Relaxed structures from a DFT study of these cases:
- an O vacancy with added S near the interface of amorphous La2O3 on amorphous SiO2
- an O vacancy near the interface of amorphous La2O3 on amorphous SiO2

They can include metastable forms and reference structures, such as a clean host or a free molecule. Learned potentials proposed many of the starting structures, and made any amorphous part.

A periodic cell (La36O123SSi35, charge +1, net moment 1 μB), relaxed in r2SCAN:
195
Lattice="11 0 0 0 11 0 0 0 26.0342" pbc="T T T"
La 4.863 10.443 0.049
Si 1.347 3.881 0.054
O 4.585 5.756 0.068
O 5.72 8.097 0.274
O 0.908 8.177 0.349
La 1.289 0.857 0.445
O 7.371 10.822 0.576
O 9.936 0.408 0.822
La 8.694 2.966 0.761
O 2.712 3.335 0.819
O 0.098 3.28 0.894
La 10.299 6.421 0.909
O 2.977 10.46 1.091
La 2.776 7.013 1.391
O 6.074 3.217 1.51
O 8.733 4.963 2.196
La 7.203 8.96 2.442
O 5.346 10.54 2.444
O 0.86 6.106 2.618
O 9.496 8.326 2.618
La 6.393 5.271 2.733
O 8.562 2.001 2.838
O 1.245 0.941 2.93
O 4.042 5.673 2.946
La 10.018 0.011 3.287
La 2.62 3.778 3.298
La 6.318 1.513 3.39
O 2.73 8.287 3.387
La 3.068 10.608 3.457
O 6.383 7.441 3.991
O 4.038 2.221 4.091
La 9.525 3.893 4.256
La 0.119 7.559 4.254
O 7.877 10.236 4.394
O 6.891 3.943 4.503
O 0.912 3.622 4.88
La 4.001 7.105 4.932
O 0.374 9.842 4.934
O 10.013 1.607 5.064
O 3.515 4.903 5.643
O 9.945 5.743 5.674
O 6.184 1.262 5.806
La 1.134 1.478 5.822
La 7.459 8.502 6.027
O 2.96 10.76 5.991
La 5.251 3.438 6.126
O 1.791 7.344 6.095
La 8.399 0.987 6.504
La 1.353 5.095 6.741
O 5.297 8.104 6.824
La 1.334 9.37 7.073
La 4.872 10.728 7.367
O 9.296 8.099 7.462
O 8.671 3.102 7.593
O 7.334 10.25 7.687
O 10.634 0.18 7.775
O 1.425 2.794 7.754
La 8.784 5.765 7.914
O 6.153 4.885 8.024
O 4.932 2.01 8.253
O 10.889 5.321 8.645
O 3.167 9.627 8.629
O 2.893 5.348 8.85
La 4.869 6.658 8.84
La 9.302 9.758 9.123
La 10.486 2.799 9.228
La 6.953 2.951 9.266
La 3.107 2.939 9.38
O 7.343 7.553 9.42
O 8.757 1.331 10.068
O 8.612 4.463 10.106
La 1.215 6.078 10.415
O 0.294 8.677 10.488
O 2.362 1.223 10.849
O 1.093 3.734 10.751
La 2.438 9.813 10.761
O 3.308 7.436 11.004
O 6.076 6.334 11.065
O 8.613 9.747 11.467
O 4.096 3.817 11.589
La 6.683 8.506 11.557
S 5.279 10.965 11.639
O 6.631 2.807 11.664
La 8.041 5.16 12.127
La 8.401 1.064 12.253
Si 5.363 3.354 12.505
La 1.922 2.625 12.568
O 10.643 6.266 12.635
La 10.307 8.725 12.726
La 4.17 6.215 12.758
O 10.958 1.422 12.928
O 1.566 9.578 13.072
O 1.945 5.121 13.153
O 8.861 3.278 13.286
O 5.883 4.639 13.325
O 8.164 7.549 13.322
O 4.702 2.213 13.521
Si 4.913 0.599 13.609
Si 0.572 5.652 13.817
O 5.691 7.798 13.79
O 9.603 10.626 14.099
O 3.524 0.035 14.2
Si 10.672 0.785 14.403
Si 2.158 10.17 14.435
O 6.224 0.307 14.54
O 10.789 4.485 14.646
Si 7.109 7.73 14.568
Si 9.504 3.463 14.746
O 0.965 6.869 14.888
O 1.076 0.221 15.075
O 10.056 2.031 15.303
O 3.547 6.363 15.405
O 2.563 8.912 15.384
O 7.389 9.106 15.393
O 7.359 6.545 15.645
O 8.326 4.091 15.691
Si 2.25 7.372 15.745
Si 6.753 10.499 15.875
O 5.653 4.703 16.214
Si 7.245 5.106 16.359
Si 4.245 5.393 16.585
O 7.836 0.383 16.69
O 5.466 10.253 16.825
O 3.096 4.299 16.917
O 2.092 7.318 17.354
O 0.969 2.888 17.722
O 4.484 6.386 17.843
O 7.624 5.168 17.947
Si 8.294 1.149 18.04
O 9.902 1.325 18.128
O 7.579 2.598 18.154
Si 2.374 3.549 18.16
Si 3.35 7.421 18.396
Si 5.195 9.893 18.38
O 3.933 8.906 18.463
O 3.405 2.403 18.631
Si 10.763 2.549 18.757
O 9.77 3.828 18.912
Si 8.149 3.943 18.875
O 6.538 9.188 18.996
O 4.829 0.244 19.192
O 7.851 0.372 19.376
O 1.96 4.579 19.351
Si 3.768 1.31 19.763
O 2.897 6.956 19.849
Si 7.584 9.925 20.004
O 2.437 0.528 20.249
O 0.39 2.179 20.213
O 9.025 9.216 20.254
O 7.617 4.056 20.396
Si 2.515 5.541 20.524
O 4.416 2.146 20.997
Si 1.11 0.998 21.07
O 3.84 4.8 21.07
O 0.317 8.205 21.218
O 0.042 10.801 21.158
Si 10.247 9.413 21.329
O 6.763 10.103 21.38
O 1.49 5.932 21.727
Si 4.399 3.516 21.854
Si 7.453 3.805 21.979
Si 1.325 7.476 22.261
O 2.849 8.089 22.268
O 5.876 3.854 22.371
O 1.64 1.522 22.511
O 8.011 2.346 22.46
O 8.155 4.985 22.811
O 9.548 9.415 22.778
Si 6.286 10.066 22.892
O 4.738 9.669 23.148
O 3.5 3.314 23.191
Si 3.85 8.346 23.491
O 6.379 0.532 23.572
O 7.161 8.997 23.727
Si 2.449 2.172 23.759
O 0.809 7.743 23.769
Si 7.558 1.636 23.859
O 4.872 7.156 23.859
Si 8.744 8.688 23.949
O 8.996 7.113 24.023
Si 8.314 5.654 24.274
O 8.793 0.837 24.565
O 1.349 2.971 24.67
O 0.933 10.317 24.747
O 3.355 1.308 24.785
O 6.989 2.702 24.899
O 3.017 8.649 24.866
O 6.87 5.936 24.999
Si 1.308 8.802 24.962
O 9.217 4.872 25.313
Si 5.533 6.812 25.331
O 9.146 9.289 25.395
La 4.856 3.476 25.666
O 1.358 5.462 25.934
Si 8.807 10.819 25.88

A periodic cell (La36O123SSi35, charge +1, net moment 1 μB), relaxed in r2SCAN:
195
Lattice="11 0 0 0 11 0 0 0 26.0342" pbc="T T T"
La 4.9 10.455 0.021
Si 1.359 3.88 0.058
O 5.719 8.099 0.248
O 0.926 8.193 0.329
La 1.34 0.848 0.465
O 7.405 10.851 0.543
O 9.965 0.438 0.806
La 8.72 2.966 0.756
O 2.738 3.342 0.808
O 0.121 3.29 0.925
La 10.328 6.424 0.863
O 3.025 10.422 1.083
La 2.805 7.051 1.352
O 6.074 3.268 1.528
O 8.797 4.966 2.162
La 7.268 8.998 2.404
O 5.394 10.575 2.413
O 0.917 6.086 2.559
O 9.532 8.298 2.572
La 6.482 5.328 2.758
O 1.311 0.882 2.939
O 8.604 2.033 2.869
O 4.117 5.748 2.912
La 10.069 0.031 3.283
La 2.753 3.858 3.265
La 6.338 1.559 3.39
O 2.696 8.295 3.381
La 3.183 10.591 3.45
O 6.425 7.495 3.958
O 3.976 2.17 4.13
La 9.686 3.908 4.164
La 0.217 7.559 4.188
O 7.931 10.277 4.327
O 6.939 4.047 4.532
O 1.041 3.697 4.821
La 4.037 7.149 4.929
O 10.203 1.66 5.05
O 0.29 9.818 4.957
O 3.606 4.944 5.63
O 10.025 5.756 5.63
O 6.309 1.419 5.727
La 1.383 1.532 5.663
La 7.498 8.488 5.979
O 3.018 10.671 6.035
O 1.812 7.344 6.085
La 5.34 3.473 6.189
La 8.449 1.01 6.375
La 1.449 5.108 6.744
O 5.335 8.173 6.734
La 1.327 9.417 7.046
O 7.442 10.284 7.52
O 8.725 3.04 7.631
O 1.617 2.719 7.693
La 4.941 10.469 7.694
La 8.823 5.575 7.789
O 8.941 7.901 7.78
O 10.612 0.2 7.95
O 6.243 4.948 8.05
O 5.05 2 8.34
O 10.933 5.112 8.611
O 2.988 9.478 8.66
O 2.873 5.334 8.91
La 4.856 6.823 8.941
La 10.596 2.575 9.067
La 9.164 9.794 9.155
La 7.018 2.989 9.331
La 3.236 3.007 9.374
O 5.716 8.933 9.543
O 8.79 1.375 10.13
O 8.523 4.64 10.127
La 1.106 5.921 10.447
O 0.158 8.591 10.584
O 1.172 3.483 10.727
La 2.315 9.561 10.8
O 2.665 1.114 10.969
O 6.012 6.496 11.13
O 3.086 7.336 11.095
O 8.505 9.795 11.487
La 6.414 8.723 11.605
S 4.837 0.123 11.741
O 6.581 2.748 11.746
O 4.086 3.827 11.677
La 7.979 5.284 12.164
La 8.43 1.14 12.303
Si 5.356 3.367 12.595
La 1.963 2.671 12.681
O 10.555 6.244 12.68
La 4.161 6.216 12.795
La 10.176 8.73 12.765
O 0.038 1.46 13.053
O 1.857 5.093 13.145
O 1.473 9.653 13.137
O 8.874 3.351 13.288
O 5.896 4.667 13.37
O 8.082 7.565 13.368
O 4.647 2.322 13.695
Si 4.74 0.695 13.762
Si 0.51 5.655 13.849
O 5.582 7.841 13.888
O 9.509 10.706 14.082
O 3.342 0.204 14.399
Si 10.614 0.803 14.488
Si 2.046 10.198 14.527
O 6.104 0.287 14.554
Si 7.03 7.758 14.602
O 10.767 4.505 14.734
Si 9.463 3.504 14.772
O 0.939 6.886 14.884
O 0.91 0.132 15.25
O 9.967 2.06 15.346
O 3.497 6.344 15.42
O 2.55 8.912 15.389
O 7.35 9.139 15.414
O 8.269 4.13 15.695
O 7.28 6.584 15.696
Si 2.22 7.377 15.752
Si 6.688 10.514 15.895
O 5.608 4.698 16.241
Si 7.192 5.133 16.381
Si 4.201 5.389 16.606
O 7.771 0.426 16.677
O 3.054 4.295 16.941
O 5.416 10.263 16.861
O 2.053 7.328 17.36
O 0.937 2.877 17.743
O 4.442 6.392 17.854
Si 8.248 1.166 18.035
O 7.588 5.185 17.965
O 9.857 1.331 18.133
O 7.538 2.614 18.167
Si 2.345 3.531 18.183
Si 3.308 7.424 18.408
Si 5.162 9.886 18.413
O 3.896 8.906 18.496
O 3.386 2.384 18.63
Si 10.723 2.546 18.773
O 9.735 3.83 18.926
Si 8.114 3.957 18.885
O 6.51 9.172 19.008
O 4.81 0.232 19.24
O 7.807 0.366 19.357
O 1.941 4.544 19.39
Si 3.744 1.308 19.781
O 2.845 6.944 19.851
Si 7.576 9.915 19.992
O 0.347 2.172 20.229
O 9.027 9.22 20.219
O 2.408 0.532 20.259
O 7.574 4.074 20.403
Si 2.495 5.531 20.543
O 4.387 2.159 21.006
Si 1.084 0.999 21.084
O 3.838 4.818 21.086
O 0.314 8.2 21.196
O 0.024 10.796 21.173
Si 10.236 9.401 21.311
O 6.789 10.089 21.386
O 1.479 5.93 21.75
Si 4.379 3.525 21.869
Si 7.431 3.82 21.985
Si 1.322 7.486 22.25
O 2.847 8.1 22.247
O 5.858 3.847 22.399
O 1.626 1.524 22.519
O 8.013 2.37 22.457
O 8.131 5.012 22.803
O 9.524 9.38 22.751
Si 6.295 10.076 22.89
O 4.74 9.691 23.123
O 3.473 3.326 23.201
Si 3.86 8.36 23.46
O 6.393 0.545 23.561
Si 2.442 2.165 23.769
O 4.902 7.183 23.812
O 0.802 7.773 23.752
O 7.157 9.017 23.753
Si 7.574 1.646 23.853
Si 8.74 8.69 23.955
O 8.978 7.115 24.067
Si 8.299 5.648 24.279
O 8.824 0.851 24.534
O 1.337 2.942 24.693
O 0.959 10.343 24.742
O 3.369 1.305 24.781
O 3.028 8.65 24.837
O 7.007 2.698 24.91
Si 1.322 8.823 24.942
O 6.851 5.912 25.007
O 9.214 4.852 25.294
Si 5.522 6.822 25.297
O 9.182 9.311 25.38
La 4.881 3.508 25.66
O 1.369 5.455 25.896
Si 8.846 10.844 25.855
O 4.531 5.78 26.026

A periodic cell (La36O123SSi35, charge -2), relaxed in r2SCAN:
195
Lattice="11 0 0 0 11 0 0 0 26.0342" pbc="T T T"
Si 1.356 3.885 0.049
La 4.888 10.412 0.124
O 5.691 8.055 0.253
O 0.933 8.184 0.366
La 1.318 0.872 0.481
O 7.392 10.794 0.553
O 9.957 0.409 0.793
La 8.701 2.967 0.786
O 2.704 3.31 0.817
O 0.097 3.288 0.868
La 10.317 6.405 0.951
O 2.992 10.481 1.095
La 2.823 6.985 1.416
O 6.124 3.188 1.493
O 8.766 4.901 2.204
O 5.376 10.511 2.433
O 9.46 8.166 2.511
La 7.206 8.903 2.495
O 0.893 6.119 2.637
O 8.588 1.967 2.822
La 6.434 5.235 2.798
O 1.253 0.953 2.882
O 4.07 5.593 2.891
O 3.003 8.287 3.308
La 10.052 10.99 3.286
La 6.342 1.468 3.435
La 2.63 3.719 3.362
La 3.068 10.604 3.539
O 4.063 2.127 4.028
O 6.432 7.361 3.998
La 9.505 3.774 4.329
La 10.974 7.445 4.3
O 7.936 10.122 4.38
O 6.899 3.894 4.506
O 0.419 9.751 4.755
O 0.899 3.567 4.924
La 4.027 7.057 4.94
O 10.025 1.508 5.056
O 3.546 4.786 5.571
O 9.798 5.735 5.583
O 6.311 1.3 5.757
La 1.149 1.391 5.951
O 1.781 7.232 5.956
O 2.937 10.717 5.976
La 7.549 8.438 6.096
La 5.281 3.348 6.193
La 8.439 0.92 6.58
O 5.268 8.121 6.745
La 1.447 5.029 6.767
La 1.094 9.228 7.013
O 9.638 8.225 7.26
O 8.733 3.103 7.509
La 4.798 10.383 7.642
O 10.666 0.263 7.687
O 7.399 10.122 7.661
O 1.499 2.764 7.785
La 8.819 5.661 7.853
O 6.232 4.851 7.989
O 4.955 1.947 8.282
O 10.886 5.21 8.55
O 2.726 9.612 8.522
O 2.85 5.332 8.806
La 4.808 6.71 8.925
La 10.513 2.762 9.227
La 6.97 2.934 9.248
La 9.381 9.709 9.186
La 3.159 2.932 9.424
O 5.159 8.957 9.652
O 8.732 1.333 9.986
O 8.652 4.375 10.051
La 1.069 6.073 10.42
O 0.29 8.799 10.475
La 2.603 9.71 10.742
O 2.412 1.215 10.84
O 1.089 3.727 10.773
O 5.889 6.356 11.047
O 2.995 7.285 11.091
La 6.583 8.568 11.358
O 8.601 9.896 11.466
O 6.59 2.856 11.647
O 4.069 3.832 11.646
S 5.296 0.061 11.852
La 8.001 5.314 11.983
La 8.363 1.113 12.213
Si 5.366 3.411 12.545
La 1.939 2.589 12.568
La 10.247 8.744 12.635
O 10.736 6.279 12.659
La 4.142 6.22 12.755
O 10.905 1.492 12.923
O 1.578 9.683 13.062
O 8.843 3.414 13.236
O 5.904 4.699 13.343
O 1.948 5.003 13.355
O 8.189 7.53 13.366
O 4.702 2.341 13.645
Si 4.886 0.725 13.751
O 5.664 7.831 13.751
Si 0.579 5.653 13.89
O 9.533 10.688 14.093
O 3.468 0.185 14.331
Si 10.595 0.846 14.384
Si 2.112 10.27 14.44
Si 7.076 7.758 14.519
O 6.163 0.461 14.738
Si 9.429 3.547 14.712
O 10.684 4.599 14.764
O 0.969 6.908 14.936
O 0.995 0.293 15.083
O 9.962 2.1 15.277
O 2.507 9.014 15.416
O 7.34 9.145 15.357
O 3.548 6.472 15.459
O 8.228 4.111 15.685
O 7.26 6.614 15.685
Si 2.233 7.467 15.762
Si 6.725 10.502 15.919
O 5.591 4.734 16.258
Si 7.186 5.154 16.341
Si 4.208 5.469 16.607
O 7.829 0.308 16.794
O 5.443 10.199 16.877
O 3.041 4.39 16.951
O 2.079 7.42 17.383
O 0.969 2.895 17.743
O 7.59 5.183 17.942
O 4.453 6.431 17.896
Si 8.294 1.149 18.076
O 9.903 1.332 18.146
O 7.574 2.597 18.155
Si 2.365 3.579 18.169
Si 3.319 7.466 18.436
Si 5.197 9.902 18.433
O 3.425 2.437 18.596
O 3.929 8.935 18.601
Si 10.751 2.566 18.762
Si 8.132 3.959 18.85
O 9.757 3.847 18.896
O 6.554 9.218 19.042
O 4.849 0.282 19.214
O 1.944 4.55 19.41
O 7.875 0.42 19.453
Si 3.775 1.354 19.744
O 2.819 6.965 19.864
Si 7.606 9.955 20.037
O 2.433 0.58 20.215
O 0.359 2.197 20.23
O 9.047 9.232 20.243
O 7.616 4.057 20.382
Si 2.495 5.549 20.554
O 4.407 2.199 20.975
Si 1.115 1.021 21.066
O 3.853 4.854 21.082
O 0.075 10.797 21.146
O 0.309 8.198 21.233
Si 10.259 9.422 21.332
O 6.798 10.112 21.416
O 1.477 5.929 21.765
Si 4.402 3.555 21.856
Si 7.462 3.801 21.966
Si 1.318 7.48 22.289
O 2.837 8.101 22.266
O 8.008 2.336 22.438
O 5.887 3.873 22.355
O 1.654 1.536 22.499
O 8.182 4.973 22.788
O 9.534 9.447 22.762
Si 6.282 10.088 22.916
O 4.731 9.682 23.107
O 3.493 3.34 23.174
Si 3.852 8.363 23.481
O 6.359 0.561 23.57
Si 2.459 2.187 23.76
O 4.886 7.174 23.807
O 0.805 7.753 23.788
O 7.16 9.029 23.756
Si 7.563 1.642 23.856
O 8.986 7.124 23.934
Si 8.746 8.699 23.939
Si 8.326 5.665 24.249
O 8.789 0.813 24.534
O 1.353 2.987 24.651
O 0.956 10.324 24.736
O 3.376 1.325 24.763
O 7.014 2.729 24.875
O 6.877 5.955 24.947
O 3.03 8.65 24.857
Si 1.322 8.814 24.986
O 9.226 4.9 25.294
Si 5.52 6.792 25.287
O 9.185 9.281 25.374
La 4.861 3.432 25.727
O 1.379 5.46 25.918
Si 8.826 10.81 25.869
O 4.556 5.717 25.995

A periodic cell (La36O123SSi35, charge +1, net moment 1 μB), relaxed in r2SCAN:
195
Lattice="11 0 0 0 11 0 0 0 26.0342" pbc="T T T"
O 4.561 5.759 0.018
La 4.898 10.444 0.025
Si 1.346 3.882 0.06
O 5.716 8.093 0.261
O 0.924 8.187 0.336
La 1.32 0.852 0.451
O 7.401 10.815 0.558
La 8.704 2.96 0.74
O 9.962 0.418 0.806
O 2.723 3.344 0.812
O 0.106 3.291 0.922
La 10.314 6.429 0.868
O 3.013 10.444 1.07
La 2.796 7.02 1.362
O 6.068 3.234 1.528
O 8.754 4.975 2.151
La 7.232 8.963 2.429
O 5.38 10.545 2.418
O 0.878 6.088 2.573
O 9.527 8.337 2.6
O 8.588 2.014 2.827
La 6.448 5.274 2.772
O 1.274 0.891 2.928
O 4.094 5.72 2.916
La 10.031 0.002 3.27
La 2.729 3.807 3.275
La 6.338 1.516 3.402
O 2.702 8.279 3.384
La 3.141 10.597 3.43
O 6.406 7.449 3.987
O 4.021 2.157 4.072
La 9.661 3.892 4.137
La 0.195 7.562 4.203
O 7.893 10.273 4.337
O 6.94 3.953 4.543
O 0.999 3.637 4.813
La 4.03 7.123 4.929
O 10.096 1.643 5.035
O 0.325 9.835 4.965
O 3.585 4.908 5.599
O 9.998 5.732 5.606
La 1.247 1.481 5.698
O 6.185 1.286 5.794
La 7.475 8.477 6.022
O 3.005 10.709 5.976
O 1.809 7.339 6.095
La 5.307 3.453 6.189
La 8.414 1.001 6.423
La 1.41 5.072 6.718
O 5.328 8.129 6.806
La 1.361 9.391 7.053
La 4.919 10.666 7.422
O 7.402 10.268 7.556
O 1.539 2.721 7.67
O 8.648 3.036 7.652
O 9.015 7.914 7.718
La 8.794 5.573 7.773
O 10.604 0.203 7.869
O 6.141 4.917 8.068
O 4.996 1.996 8.293
O 10.875 5.12 8.551
O 3.145 9.52 8.585
O 2.866 5.309 8.802
La 4.728 6.71 8.907
La 10.578 2.611 9.123
La 9.221 9.768 9.163
La 3.147 2.921 9.368
La 6.975 2.962 9.356
O 8.781 1.381 10.136
O 8.476 4.622 10.125
La 1.075 6.006 10.399
O 0.156 8.615 10.515
O 1.067 3.671 10.714
La 2.309 9.755 10.704
O 2.323 1.194 10.782
O 3.05 7.276 10.948
O 5.988 6.607 11.048
O 8.606 9.798 11.534
O 4.102 3.82 11.612
S 5.291 0.347 11.675
La 6.558 8.697 11.735
O 4.534 9.867 11.693
O 6.564 2.686 11.793
La 8.032 5.285 12.164
La 8.48 1.111 12.323
La 1.908 2.613 12.528
Si 5.349 3.414 12.577
O 10.585 6.244 12.656
La 4.123 6.281 12.714
La 10.273 8.73 12.772
O 10.954 1.456 12.985
O 1.898 5.093 13.145
O 1.528 9.663 13.066
O 8.879 3.378 13.301
O 5.906 4.744 13.278
O 8.137 7.579 13.398
O 4.677 2.4 13.727
Si 4.907 0.795 13.764
Si 0.55 5.658 13.828
O 5.647 7.78 13.904
O 3.521 0.117 14.194
O 9.624 10.649 14.167
Si 2.162 10.221 14.421
Si 10.683 0.816 14.465
O 6.219 0.405 14.635
Si 7.081 7.743 14.643
O 10.778 4.542 14.735
Si 9.496 3.516 14.777
O 0.97 6.923 14.839
O 1.099 0.264 15.117
O 10.032 2.071 15.328
O 2.594 8.944 15.335
O 3.519 6.367 15.39
O 7.354 9.151 15.421
O 8.3 4.112 15.723
O 7.37 6.589 15.739
Si 2.251 7.411 15.712
Si 6.742 10.535 15.937
O 5.639 4.73 16.211
Si 7.228 5.129 16.398
Si 4.226 5.415 16.573
O 7.848 0.377 16.755
O 3.089 4.315 16.927
O 5.438 10.304 16.865
O 2.082 7.378 17.322
O 0.956 2.909 17.743
O 4.462 6.421 17.823
O 7.591 5.173 17.988
Si 8.299 1.16 18.091
O 9.905 1.342 18.168
O 7.573 2.602 18.185
Si 2.377 3.548 18.164
Si 3.328 7.45 18.381
Si 5.186 9.914 18.415
O 3.924 8.929 18.493
O 3.404 2.384 18.603
Si 10.758 2.575 18.788
O 9.754 3.846 18.946
Si 8.132 3.951 18.904
O 6.545 9.206 18.991
O 4.835 0.252 19.255
O 7.856 0.39 19.432
O 1.988 4.554 19.381
Si 3.756 1.326 19.773
O 2.856 6.966 19.822
Si 7.595 9.92 20.01
O 0.386 2.206 20.243
O 9.04 9.212 20.233
O 2.424 0.544 20.255
O 7.58 4.059 20.416
Si 2.523 5.556 20.528
O 4.38 2.195 20.996
Si 1.102 1.011 21.084
O 3.867 4.862 21.093
O 0.334 8.22 21.204
O 0.031 10.815 21.162
Si 10.253 9.416 21.317
O 6.779 10.053 21.391
O 1.49 5.94 21.726
Si 4.382 3.553 21.869
Si 7.434 3.808 21.997
Si 1.334 7.486 22.251
O 2.864 8.089 22.255
O 5.862 3.845 22.413
O 1.637 1.52 22.526
O 8.013 2.356 22.466
O 8.14 4.999 22.81
O 9.541 9.399 22.76
Si 6.3 10.052 22.899
O 3.462 3.352 23.192
O 4.748 9.671 23.152
Si 3.865 8.339 23.478
O 6.394 0.524 23.562
Si 2.444 2.183 23.766
O 4.902 7.158 23.832
O 0.814 7.76 23.756
O 7.172 8.996 23.756
Si 7.569 1.629 23.857
Si 8.758 8.683 23.95
O 9.008 7.108 24.039
Si 8.317 5.651 24.275
O 8.813 0.834 24.549
O 1.332 2.952 24.689
O 0.966 10.33 24.738
O 3.377 1.331 24.779
O 6.996 2.681 24.909
O 3.031 8.633 24.854
Si 1.326 8.811 24.949
O 6.88 5.931 25.015
O 9.231 4.854 25.292
Si 5.536 6.811 25.314
O 9.188 9.29 25.384
La 4.868 3.483 25.666
O 1.359 5.459 25.907
Si 8.838 10.819 25.865

A periodic cell (La36O123SSi35, charge +2), relaxed in HSE06:
195
Lattice="11 0 0 0 11 0 0 0 26.0342" pbc="T T T"
O 4.562 5.759 0.034
La 4.923 10.427 0.036
Si 1.333 3.871 0.066
O 5.681 8.1 0.297
O 0.947 8.166 0.321
La 1.316 0.854 0.432
O 7.409 10.766 0.609
O 9.967 0.396 0.845
La 8.712 2.972 0.754
O 2.703 3.347 0.837
O 0.094 3.24 0.896
La 10.31 6.454 0.877
O 3.036 10.496 1.067
La 2.782 7.005 1.364
O 6.033 3.262 1.567
O 8.76 4.953 2.195
La 7.223 8.985 2.53
O 5.389 10.577 2.462
O 0.877 6.137 2.581
O 9.502 8.325 2.604
O 8.558 2.005 2.85
La 6.444 5.292 2.767
O 4.089 5.714 2.948
O 1.256 0.878 2.965
La 10.032 0.005 3.277
La 2.718 3.836 3.273
La 6.302 1.573 3.381
O 2.738 8.284 3.376
La 3.133 10.568 3.39
O 4.032 2.253 4.134
O 6.376 7.454 4.06
La 9.588 3.875 4.175
La 0.14 7.552 4.209
O 6.92 3.986 4.541
O 7.925 10.194 4.469
O 0.966 3.664 4.797
La 3.997 7.105 4.928
O 0.318 9.808 4.946
O 10.074 1.628 5.062
La 1.242 1.517 5.622
O 3.558 4.927 5.647
O 9.951 5.738 5.646
O 6.208 1.292 5.791
O 3.009 10.738 5.907
La 5.289 3.455 6.149
O 1.765 7.336 6.104
La 7.373 8.436 6.128
La 8.401 0.9 6.422
La 1.379 5.072 6.708
O 5.26 8.034 6.913
La 1.401 9.432 6.991
La 4.87 10.766 7.353
O 1.486 2.689 7.653
O 8.637 2.96 7.651
O 7.293 10.263 7.701
La 8.774 5.512 7.78
O 10.597 0.057 7.864
O 8.758 7.823 7.901
O 6.142 4.849 8.078
O 4.958 1.99 8.265
O 10.864 5.111 8.562
O 3.134 9.712 8.577
O 2.851 5.256 8.799
La 4.732 6.578 8.863
La 10.554 2.624 9.107
La 9.275 9.745 9.186
La 3.099 2.87 9.336
La 6.973 2.884 9.323
O 8.818 1.338 10.133
O 8.462 4.531 10.121
La 1.105 5.966 10.386
O 0.157 8.643 10.51
O 1.061 3.651 10.694
La 2.301 9.777 10.685
O 2.338 1.185 10.806
O 6.076 6.728 10.925
O 3.082 7.233 10.935
O 8.577 9.752 11.499
O 4.106 3.815 11.555
O 4.575 9.881 11.561
S 5.313 0.34 11.655
O 6.548 2.61 11.763
La 6.565 8.681 11.822
La 8.075 5.267 12.13
La 8.512 1.115 12.304
La 1.907 2.619 12.511
Si 5.351 3.395 12.511
O 10.597 6.247 12.628
La 4.116 6.257 12.697
La 10.283 8.725 12.753
O 10.96 1.485 12.967
O 1.517 9.66 13.037
O 1.906 5.107 13.106
O 5.926 4.747 13.152
O 8.855 3.378 13.293
O 8.158 7.577 13.412
Si 4.901 0.81 13.749
O 4.668 2.411 13.683
Si 0.558 5.66 13.803
O 5.685 7.763 13.882
O 3.516 0.107 14.124
O 9.642 10.659 14.103
Si 10.691 0.825 14.437
Si 2.156 10.216 14.388
O 6.189 0.403 14.633
O 10.784 4.531 14.683
Si 7.107 7.741 14.662
Si 9.494 3.519 14.763
O 0.978 6.914 14.819
O 1.103 0.264 15.082
O 10.029 2.071 15.298
O 2.598 8.936 15.287
O 3.522 6.361 15.364
O 7.344 9.174 15.397
O 8.318 4.137 15.714
Si 2.258 7.409 15.693
O 7.391 6.606 15.765
Si 6.738 10.553 15.943
O 5.656 4.757 16.184
Si 7.245 5.138 16.413
Si 4.236 5.423 16.562
O 7.85 0.409 16.727
O 3.113 4.317 16.923
O 5.457 10.309 16.886
O 2.095 7.393 17.297
O 0.97 2.92 17.738
O 4.47 6.442 17.793
O 7.597 5.164 17.999
Si 8.312 1.168 18.079
O 9.916 1.357 18.147
O 7.587 2.606 18.203
Si 2.395 3.548 18.159
Si 3.336 7.462 18.364
Si 5.193 9.917 18.435
O 3.928 8.937 18.482
O 3.412 2.375 18.586
Si 10.772 2.581 18.78
O 9.772 3.853 18.936
Si 8.153 3.951 18.921
O 6.54 9.2 19.02
O 4.837 0.253 19.266
O 7.874 0.371 19.398
O 2.014 4.551 19.376
Si 3.761 1.335 19.772
O 2.865 6.966 19.797
Si 7.61 9.92 20.014
O 0.39 2.206 20.234
O 9.053 9.215 20.239
O 2.431 0.561 20.263
O 7.632 4.061 20.442
Si 2.536 5.563 20.517
O 4.383 2.218 20.98
Si 1.108 1.022 21.086
O 3.876 4.878 21.097
O 0.36 8.239 21.196
O 0.04 10.826 21.168
Si 10.27 9.423 21.314
O 6.81 10.092 21.399
O 1.502 5.956 21.709
Si 4.394 3.567 21.861
Si 7.45 3.821 22.02
Si 1.358 7.5 22.235
O 2.89 8.09 22.248
O 5.874 3.854 22.399
O 1.642 1.536 22.527
O 8.017 2.376 22.525
O 8.135 5.012 22.848
O 9.564 9.395 22.758
Si 6.324 10.058 22.901
O 3.484 3.358 23.189
O 4.774 9.672 23.15
Si 3.882 8.349 23.474
O 6.412 0.516 23.596
O 0.843 7.773 23.741
O 7.193 8.995 23.747
Si 2.458 2.199 23.759
Si 7.559 1.641 23.903
O 4.904 7.167 23.855
Si 8.777 8.69 23.948
O 9.027 7.117 24.065
Si 8.314 5.675 24.304
O 8.801 0.871 24.625
O 1.35 2.97 24.686
O 3.379 1.358 24.788
O 3.046 8.658 24.844
O 0.974 10.329 24.765
Si 1.345 8.811 24.941
O 6.962 2.675 24.961
O 6.887 5.975 25.051
O 9.207 4.878 25.34
Si 5.528 6.826 25.337
O 9.202 9.307 25.377
La 4.841 3.485 25.684
Si 8.837 10.81 25.903
O 1.33 5.448 25.952
